Compound, System, Functional, Remark, Result
Cu solute at the Σ3 (112)[1-10] STGB in fcc Rh, "substitutional at a Rh site 0.5 Å from the GB plane, one solute per 0.71 nm²", r2SCAN meta-GGA, this method missed its lab check, segregation energy from substitutional solution in bulk rhodium (negative when the solute is bound) -0.08 eV
W at the Rh(111)/TiN(111) coincidence interface with Ti-terminated TiN, "A = 1.00 nm² per solute, coincidence lattice of 16:13 surface meshes, azimuthal rotation 13.9°, TiN strained by -0.4% and -0.4%", DFT (PBEsol), "not checked against measurements; an idealized interface, with no sites tried inside the TiN", "lowest segregation energy, referenced to a substitutional site in bulk Rh (negative values favour segregation) 0.18 eV"